[HSE06 on r2SCAN geometries] amorphous InGaZnO4 cooled from the melt at 3 K/ps, O atom (bonded to 2 In and 2 Zn; to 1 In and 2 Zn without the defect; 3.79 Å from the defect) at an O vacancy holding one H (charge +1; as H on metal; the missing O was bonded to 2 Ga and 1 Zn; nearest metals Ga at 1.7 Å, Zn at 1.8 Å, Ga at 2.1 Å, Zn at 3.6 Å and In at 3.6 Å) (remark: such values missed their lab check; a learned potential made the glass; includes a lasting rearrangement of the glass): ¹⁷O quadrupole coupling constant (C_Q) = -2.32 MHz